Task: estimate the r²SCAN+rVV10 result for hexafluorobutadiene adsorbed on hydroxylated rutile SnO2(110), with 4.7 terminal OH and 4.7 bridging OH per nm² (molecular adsorption, coverage 0.78 nm⁻²) (remark: electrons probably enter the slab's conduction band, so it's sensitive to the cell and method; a lower structure may have been missed; a bond of the surface opens).
Answer: shortest C-O bond length between adsorbate and surface 1.29 angstrom, shortest H-bond distance r(H···F), surface O-H donor 1.82 angstrom, largest change in C–C bond distance upon adsorption 0.184 angstrom and largest C-F bond length change upon adsorption 0.109 angstrom

Q: What does ωB97M-V//ωB97X-D3(BJ) give for dissociative electron attachment to gas-phase TeO2F yielding F⁻ and TeO2 (remark: not checked against measurements)?
A: The thermodynamic threshold energy at 0 K is -0.75 eV.

Q: What does HISS + transition-state theory with a kT/h prefactor give for an O vacancy near the Al2O3/As-terminated In0.5Ga0.5As(001) interface (1.8 Å into the amorphous Al2O3 from interface 1, the upper As-terminated (001) face of In0.5Ga0.5As against Al2O3, total charge +1, reaction: H in the O vacancy → the vacancy + H on a nearby anion) (remark: one path at one site in one model; an end point may not be fully relaxed; may include a change elsewhere in the stack; more than one step, with one saddle converged; not checked against measurements)?
A: The log10 of the ZPE-corrected forward rate constant in s⁻¹ at 125 °C is -4.5 and the log10 of the ZPE-corrected forward rate constant in s⁻¹ at 400 °C is 2.9.

Q: What does rev-vdW-DF2 give for the sublimation 1/2 Al2(dmae)2(Me)4(s) → AlC6H16NO(g) (molecular crystal, space group Pccn, 4 formula units per primitive cell, hypothetical packing copied from the In analogue) (remark: this method missed its lab check on differences between like compounds; this functional's sublimation energies depend on the pseudopotentials)?
A: The sublimation energy excluding zero-point and thermal contributions is 132.7 kJ mol⁻¹ and the ΔH_subl at T = 298 K is 126.8 kJ mol⁻¹.

Task: estimate the RPBE result for an adatom of calcium on the C15 Al2Ca(111) surface with calcium as the outermost layer (surface reconstructed within the as-cleaved cell, lowest-energy structure found) (remark: not checked against measurements; this form of the face wouldn't be stable in equilibrium).
Answer: 300 °C effective formation energy referred to the bulk crystal at stoichiometry 1.09 eV

Task: estimate the PBEsol ΔSCF on r²SCAN+rVV10 geometries result for a C atom (in C8H21HfN2; bonded to 3 H and C; one of 4 alike) of the adsorbed product of the step O-Hf(NEt2)3* → O-HfH(NEt2)2* + EtN=CHMe (earlier: Hf(NEt2)4 binds at O-H and loses NEt2 as HNEt2) on α-cristobalite SiO2(101) with 4.9 single silanols per nm² (coverage 0.61 per nm²) (remark: its lab check passed, but had no case like this; the product may have lower forms).
Answer: C 1s binding energy (referenced to the vacuum level of the adsorbate-free surface, calibrated to one measured line) 290.03 eV

Task: estimate the r2SCAN result for an O atom (bonded to 1 In, 1 Ga and 2 Zn; 3.83 Å from the defect) at an O vacancy (charge +2; the missing O was bonded to 1 In and 2 Zn; nearest metals Zn at 1.9 Å, Zn at 2.3 Å, In at 2.4 Å, Zn at 3.3 Å and In at 3.3 Å) in melt-quenched amorphous InGaZnO4 (quench rate 270 K/ps) (remark: such values missed their lab check; a learned potential made the glass; the sign means little, as η is near 1).
Answer: oxygen-17 quadrupolar coupling C_Q 2.24 MHz and asymmetry parameter of the nuclear quadrupole interaction 0.95

Q: What does r²SCAN-D4/SMD//B3LYP-D4 give for the aqueous cleavage of the Si-Si bond of Si(OSiH3)(SiH3)2-SiH3 (a cluster model of silicon under its native oxide) by HF (3 further explicit waters, etchant at 1 mol/L, associative path) (remark: this method missed its lab check)?
A: The complexation free energy at 25 °C (reactant complex minus separated reactants) is 29.3 kJ mol⁻¹, the ΔG‡(TS1) relative to separated reactants (Si–F formation + 2 H transfers, 25 °C) is 66.0 kJ mol⁻¹, the free energy ΔG of the reaction intermediate referenced to infinitely separated reactants (adduct, 25 °C) is 60.4 kJ mol⁻¹, the Gibbs free energy of TS2 (Si–Si cleavage with 2 H transfers) relative to the separated reactants at 25 °C is 96.5 kJ mol⁻¹ and the relative Gibbs energy of the post-reaction complex (25 °C, separated reactants as zero) is -57.4 kJ mol⁻¹.

Task: estimate the HSE06 result for copper on the hafnium site (Cu_{Hf}) in monoclinic hafnium oxide [#14] (charge -1, spin 1, about C1 symmetry, nucleus: O with 3 Hf at 2.13 to 2.22 Å and 1 Cu at 2.15 Å, 2.15 Å from the atom with the most spin) (remark: the ground state is unsure).
Answer: ¹⁷O isotropic hyperfine coupling constant -17.6 MHz, ¹⁷O anisotropic HFCC A_aniso (A∥ = A_iso + 2A_aniso) -8.83 MHz, ¹⁷O nuclear quadrupole coupling e²Qq/h -1.95 MHz, nuclear quadrupole coupling asymmetry η 0.25, net unpaired spin inside the atomic Voronoi polyhedron 0.103 electrons and local s-channel spin population (PAW-sphere projection) 0.005 electrons

Task: estimate the ωB97M-V/SMD//B3LYP-D4 result for the first transition state in the aqueous cleavage of the Si-C bond of Si(OH)3-CH2SiH3 (a cluster model of SiC or SiCO) by water (4 further explicit waters, in pure water, associative path; at this point: Si-O forms and 2 H transfers).
Answer: WBI(Si–C_leaving) 0.73, IAO charge on the central Si atom 1.76 e, IAO charge on the leaving C -1.11 e and Si-O WBO (bond being formed) 0.49

Task: estimate the r2SCAN result for the Zr-O pair (Zr on Cu's site and interstitial O) in Cu [Fm-3m] (108-site supercell).
Answer: Zr–O separation in the most stable configuration found 1.97 angstrom

Task: estimate the HSE06 on r²SCAN geometries result for an O atom (neighbours Ga at 1.86 Å (which has 4 O), In at 2.14 Å (6 O), In at 2.19 Å (6 O), In at 2.39 Å (4 O); 3.27 Å from the defect) at an O vacancy holding one H (charge -1; as H on metal; the missing O was bonded to 2 In and 2 Zn; nearest metals Zn at 2.0 Å, In at 2.3 Å, In at 2.4 Å, Ga at 2.5 Å and Zn at 2.6 Å) in amorphous In-Ga-Zn-O (In:Ga:Zn = 3:1:1) (remark: such values missed their lab check; a learned potential made the glass; it may ionize in a larger cell; metals trap two of the electrons, and in HSE06 such forms are almost never as stable as charge +1).
Answer: oxygen-17 quadrupolar coupling C_Q 2.96 MHz and asymmetry parameter of the nuclear quadrupole interaction 0.75

Q: What does r²SCAN-D4//ωB97X-D3(BJ) give for the reactant complex of the gas-phase abstraction Rh(acac)(cod) + OH → Rh(cyclo[CH2CH2CHCHCH2CHCHCH])(acac) + H2O (doublet; acac: acetylacetonate, cod: 1,5-cyclooctadiene) (remark: not checked against measurements)?
A: The enthalpy relative to the separated reactants at 298 K is -149.9 kJ mol⁻¹.

Q: What does scalar-relativistic r²SCAN give for the isolated neutral Cu–Se diatomic system (lowest-energy electronic state found)?
A: The energy separation of the two lowest-lying electronic configurations found at an internuclear distance of 1.3 Å is 0.84 eV.

Q: What does r²SCAN-D4/SMD//B3LYP-D4 give for the reaction between CH3COOH and SiF2(OSiH3)2 in aqueous solution giving SiF2(OSiH3)(OC(O)(CH3)) and SiH3(OH) (purely implicit solvation in pure water, undissociated molecules at 1 M) (remark: checked against only a few measurements)?
A: The ΔG of reaction (25 °C) is 39.7 kJ mol⁻¹.

Task: estimate the rev-vdW-DF2 result for the reaction CH3N(CH2)CHCHN(CH2)CH3(a) → CH3N(CH2)CHCN(CH2)CH3(a) + H(a) on δ-Ni2Si(100), Ni termination, b < a < c axis convention.
Answer: TS C···H distance (bond cleavage) 1.75 angstrom, absolute value of the transition-state imaginary frequency, frozen slab 674 cm^-1, q_ads(TS), net Bader charge -0.26 e and zero-point energy correction to the forward activation energy -0.19 eV

Q: What does r²SCAN + harmonic transition-state theory give for a Si dangling bond (backed by three Si, a centre of the Pb family) near the interface of Si4O5N2 on Si(001) (0.9 Å into the Si from interface 1, total charge 0, reaction: Si-H → bare Si + H on a nearby anion) (remark: one path at one site in one model; only H's modes are counted; no tunnelling; the same calculation in HSE06 missed its lab check)?
A: The KIE (kH/kD) of the forward reaction at 125 °C is 2.0, the KIE (kH/kD) of the forward reaction at 400 °C is 1.7, the reverse H/D kinetic isotope effect at 125 °C is 4.4 and the reverse H/D kinetic isotope effect at 400 °C is 2.5.

Q: What does scalar-relativistic MP2 give for the isolated neutral W–Tl diatomic system (lowest state found, E(AB) − E(A) − E(B)) (remark: not checked against measurements; lacks spin-orbit coupling, which matters here)?
A: The interatomic potential energy U(r) at r = 1.2 Å is 139.5 eV, the interatomic potential energy U(r) at r = 1.3 Å is 92.32 eV, the interatomic potential energy U(r) at r = 1.6 Å is 27.10 eV, the interatomic potential energy U(r) at r = 1.8 Å is 11.39 eV, the interatomic potential energy U(r) at r = 2.2 Å is 0.929 eV and the interatomic potential energy U(r) at r = 2.4 Å is -1.130 eV.

Task: estimate the r²SCAN+rVV10 result for Mg and Si co-doped wurtzite AlN (16.7% and 16.7% of cation sites, respectively) ((0001) film, 0% epitaxial strain, one Al32Mg8Si8N48 SQS supercell) (remark: this method missed its lab check).
Answer: high-frequency relative permittivity ε∞ perpendicular to c 4.24 and out-of-plane optical dielectric constant (parallel to c) 4.42

Q: What does r2SCAN give for an O atom (bonded to 1 In and 3 Zn; 2.72 Å from the defect) at interstitial H (charge -1; as H on metal; nearest metals Zn at 1.6 Å, Zn at 1.9 Å, Zn at 2.1 Å, Zn at 2.3 Å and Zn at 3.0 Å) in amorphous In-Ga-Zn-O (In:Ga:Zn = 2:1:3) (remark: not checked against measurements; a learned potential made the glass; usually not the lowest form at this charge; without the cell's charged background, about 0.2 eV higher per unit of positive charge; with the core hole its sign may differ)?
A: The initial-state O 1s core-level shift (CLS) from the mean O binding energy in the defect-free film is -0.67 eV and the initial-state O 1s core-level binding energy shift relative to the same atom in the defect-free structure is 0.05 eV.

Task: estimate the HSE06 result for wurtzite Al0.67Sc0.33N doped with 4.17% In on the cation sites (stress-free, Al30Sc16In2N48 SQS supercell, one configuration) (remark: this method missed its lab check).
Answer: theoretical band-gap energy (counting any defect levels) 4.57 eV

Q: What does RPBE on r²SCAN+rVV10 geometries give for a metal-ferroelectric-metal stack of (001)-oriented P4mm PbTiO3 and Pt(001) electrodes at zero bias (25 cation planes thick, ending in PbO, fcc Pt strained to fit the film, abrupt single-domain model) (remark: not checked against measurements)?
A: The electric field across the film thickness (negative when opposing the polarisation) is -0.7 MV/cm.

Q: What does ωB97M-V/SMD//B3LYP-D4 give for the second intermediate in the aqueous cleavage of the Si-O bond of Si(OH)F2-OSiH3 (a cluster model of SiO2) by H2O2 (keeping its O-O bond) (3 further explicit waters, etchant at 1 mol/L, associative path; at this point: adduct)?
A: The WBI(Si–O_leaving) is 0.41, the IAO charge on the central Si atom is 1.97 e and the IAO charge on the leaving O is -0.85 e.

Task: estimate the r2SCAN result for Zn and Ti co-doped wurtzite GaN (16.7% and 16.7% of cation sites, respectively) (single-domain, fully relaxed Ga32Zn8Ti8N48 supercell, one special quasi-random structure) (remark: not checked against measurements).
Answer: stiffness tensor element c11 312 GPa, stiffness tensor element c12 134 GPa, stiffness tensor element c13 110 GPa, stiffness tensor element c33 318 GPa and stiffness tensor element c44 80 GPa

Q: What does r²SCAN ΔSCF on r²SCAN+rVV10 geometries give for a C atom (in CH3Ga; bonded to 3 H and Ga) of reacted GaMe3 (split into CH3Ga (on Ru) and 2 × CH3 (on Ru)) on Ru(0001), with a quarter layer of O in hcp hollows (2×2) (coverage 0.99 per nm²) (remark: not checked against measurements; other products may be lower)?
A: The C 1s core-electron binding energy shift (ΔCEBE) from C attached to 3 H and one Ga in gaseous Me3Ga, with the substrate's pre-adsorption work function φ added is -0.71 eV, the initial-state part of the C 1s shift (relative to C bonded to 3 H and Ga in gaseous GaMe3, after adding the adsorbate-free surface's work function) is 1.42 eV and the final-state (screening) part of the C 1s shift (relative to C bonded to 3 H and Ga in gaseous GaMe3, after adding the adsorbate-free surface's work function) is -2.13 eV.

Q: What does HSE06 on r²SCAN geometries give for an O atom (bonded to 1 In, 1 Ga and 1 Zn; 2.25 Å from the defect) at an O vacancy holding two H (charge +2; as one H on metal and a hydroxyl; the missing O was bonded to 1 Ga and 3 Zn; nearest metals Ga at 1.8 Å, Zn at 2.1 Å, Zn at 2.3 Å, Zn at 2.8 Å and Zn at 3.3 Å) in amorphous In-Ga-Zn-O (In:Ga:Zn = 1:3:6) (remark: such values missed their lab check; a learned potential made the glass; the structure isn't a minimum in HSE06)?
A: The oxygen-17 quadrupolar coupling C_Q is 4.19 MHz.

Task: estimate the r²SCAN + spin-orbit coupling result for Heusler SnCuRh2 [#225] (r2SCAN-relaxed structure).
Answer: average carrier speed at the Fermi level 7.07 ×10⁵ m/s

Task: estimate the r²SCAN-D4//ωB97X-D3(BJ) (ωB97X-V for some structures) result for the product complex for the gas-phase ligand-exchange reaction RuF5 + AlH(CH3)2 → RuHF4 + Al(CH3)2F (spin quartet) (remark: not checked against measurements).
Answer: enthalpy relative to the separated reactants at 298 K -405.4 kJ mol⁻¹

Task: estimate the r²SCAN on HSE06 geometries result for O on N's site next to a vacancy of Si in Si2N2O [Cmc21] (charge 0, spin 1/2, about C1 symmetry, nucleus: Si with 2 O at 1.66 to 1.78 Å and 3 N at 1.81 to 1.94 Å, part of the defect, 1.93 Å from the atom with the most spin).
Answer: net unpaired spin inside the atomic Voronoi polyhedron -0.003 electrons

Task: estimate the r²SCAN+rVV10 result for Zn-doped wurtzite Al0.67Sc0.33N with 12.5% cation substitution and compensating N vacancies on 4.17% of N sites (stress-free, Al26Sc16Zn6N46 SQS supercell, one configuration) (remark: not checked against measurements).
Answer: lattice constant a 3.311 angstrom and c-axis lattice constant 4.945 angstrom

Task: estimate the PBEsol + spin-orbit coupling + Landauer transport result for the Σ49 (9-14)[11-2] symmetric tilt grain boundary in fcc Ir (remark: the same calculation in r2SCAN missed its lab check).
Answer: RA product 0.646 fΩ m², average reflection probability R 55.8 % and ballistic Landauer conductance per unit area 0.8638 ×10¹⁵ S/m²

Q: What does r²SCAN + Boltzmann transport with a constant relaxation time give for Hf2Ni2Sn [P42/mnm] (r2SCAN structure) (remark: this method missed its lab check on Hall coefficients for a constant mean free path; the mean Hall coefficient's sign depends on the scattering that is assumed)?
A: The ordinary Hall coefficient R0 at 295 K in a weak field parallel to a (negative for electron-like carriers) is 1.38 ×10⁻¹⁰ m³/C, the ordinary Hall coefficient R0 in the low-field limit (T = 295 K, H ∥ c, negative for electrons) is 13.7 ×10⁻¹⁰ m³/C and the 295 K ordinary Hall coeff. (low field, avg. over directions, − for electrons, + for holes) is 5.50 ×10⁻¹⁰ m³/C.